Calculated properties

compound & symmetry & system & functional & calculated electronic band gap [eV] & observed \\
\hline
molybdenum boron carbide (Mo$_2$BC) & Cmcm & (001) surface, 9.1 Å thick & hybrid DFT (HSE06) & 0.00 & bulk Mo2BC (Cmcm): band gap 0 eV (a metal, no gap) \\
NbPt2SeS2Te3 & Cm & - & hybrid DFT (HSE06) & 0.00 & - \\
Cu2CdSiS2Se2 & P1 & - & hybrid DFT (HSE06) & 1.89 & - \\
Ta$_5$W$_4$Cu(101) & P4/mmm & 12.6 Å thick & SG4 & 0.00 & - \\
Ag$_2$CdGeSe$_3$Te(010) & Cm & 4.2 Å thick & hybrid DFT (HSE06) & 2.53 & - \\
YHOS(010) & P2$_1$/m & 9.7 Å thick & HISS & 4.37 & - \\
Y$_2$PdGe$_2$ & P4/mbm & - & DFT-PBEsol & 0.00 & - \\
B$_3$AlNP$_3$ & Amm2 & - & vdW-DF3-opt2 & 0.40 & - \\
Sc$_2$Pt$_4$AlGe(010) & Amm2 & 5.3 Å thick & optB88-vdW & 0.00 & - \\
barium metasilicate (BaSiO$_3$) & R-3m & - & mBJ & 4.87 & - \\
ordered Mg$_{0.2}$Hg$_{0.8}$Se(100) & I-4m2 & 6.5 Å thick & DFT (r2SCAN) & 0.91 & - \\
monoclinic Co$_2$Mg$_3$ScY & C2/m & - & HSEsol+SOC & 0.00 & - \\
ScRh$_2$Pt$_2$In$_3$ & Cm & - & DFT-PBEsol & 0.00 & - \\
ordered Hf$_{0.6}$Zr$_{0.4}$S$_{1.6}$Te$_{0.4}$ & Cm & - & rVV10 & 0.00 & - \\
PbCd$_3$Se$_2$Te$_2$(010) & Amm2 & 5.0 Å thick & HSEsol & 1.45 & - \\
In$_2$AlAs$_3$(10-10) & P6$_3$mc & 10.9 Å thick & HISS & 1.74 & - \\
Ba$_3$MgGe$_2$(010) & Ibam & 7.7 Å thick & HISS & 0.29 & - \\
Nb5Mo4Al & P4/mmm & - & OFR2 & 0.00 & - \\
FrLi$_2$As & - & slab model of the (010) surface, roughly 14 angstroms thick, using the ordered phase's crystallographic axes & HSEsol & 1.13 & - \\
ZrAuCu & P-6m2 & - & HISS & 0.00 & - \\
ordered In$_{0.5}$Al$_{0.5}$Sb(010) & Cm & 8.4 Å thick & r2SCAN+D3(BJ) & 0.00 & - \\
LaIr$_2$GeSi & I4mm & - & HISS & 0.00 & - \\
Hf$_3$Ti$_2$In(010) & Cmmm & 6.6 Å thick & hybrid DFT (HSE06) & 0.00 & - \\
Ga4TeS3 & Cm & sheet, 2 layers & PBEsol+D3(BJ) & 1.05 & - \\
Cs2TiBr5I & I4mm & - & DFT (LDA) & 1.12 & - \\
Pt$_2$In$_3$ & - & slab model of the (0001) surface, ~11 Å thick & hybrid DFT (HSE06) & 0.00 & - \\
sodium aluminum iodide (NaAlI$_4$) & I-4 & - & DFT (r2SCAN) & 4.37 & - \\
Cd$_2$ZnS$_2$Te(11-20) & P3m1 & 8.3 Å thick & HSE03+SOC & 1.90 & - \\
MgZr$_2$In & P4/mmm & - & r2SCAN+SOC & 0.00 & - \\
γ-tellurium(IV) oxide(100) & P2$_1$2$_1$2$_1$ & 6.4 Å thick & hybrid DFT (HSE06) & 3.76 & bulk TeO2 (amorphous): optical gap 3.44 eV \\
BeZn$_2$CdSeTe$_3$ & Cm & - & HISS & 2.18 & - \\
Zr$_4$WZn$_3$(110) & P4/mmm & 7.1 Å thick & HSEsol & 0.00 & - \\